Simulation summary

Q: What does DFT-LDA give for an In-on-Cu substitution in delafossite YCuO₂ (space group R-3m) (on 1 of 13 sublattice sites) (remark: doubtful: it includes the strain energy of another functional's geometry)?
A: The substitution energy is 0.30 eV.

Q: What does SevenNet-l3i5 (machine-learned potential) give for a Co-on-Cr substitution in Ta₃Mo₄Cr (space group P4/mmm) (on 1 of 4 sublattice sites)?
A: The substitution energy is -0.03 eV.

Task: estimate the TM result for a Bi-on-Te substitution (site 6 of 7) in ScGeSb₃Te₇ (space group P3m1) (on 1 of 28 sublattice sites) (remark: doubtful: it includes the strain energy of another functional's geometry).
Answer: substitution energy 0.91 eV

Q: What does DFT-LDA give for Al substituting for C (site 1 of 2) in Y2C3N6 (space group C2/m) (1 in 9) (remark: doubtful: it includes the strain energy of another functional's geometry)?
A: The substitution energy is 1.23 eV.

Q: What does hybrid DFT (HSE06) give for a Bi-on-Cd substitution in chalcopyrite CdSnP₂ (on 1 of 8 sublattice sites) (remark: doubtful: it includes the strain energy of another functional's geometry)?
A: The substitution energy is 2.66 eV.

Task: estimate the DFT (r2SCAN) result for Mn substituting for V (site 1 of 3) in BaV3O8 (space group P21/m) (1 in 12).
Answer: substitution energy 4.09 eV

Q: What does DFT (PBEsol) give for a Ta-on-Zn substitution in 2H-ZnSe (on 1 of 24 sublattice sites) (remark: doubtful: it includes the strain energy of another functional's geometry)?
A: The substitution energy is 3.59 eV.

Q: What does HSE06+D3(BJ) give for Sn substituting for Nb (site 1 of 3) in 4H-NbSe2 (space group P-6m2) (1 in 16) (remark: doubtful: the cells may differ in a second way, such as a distortion that only some of them made, so their differences needn't come from the stated change)?
A: The substitution energy is 3.48 eV.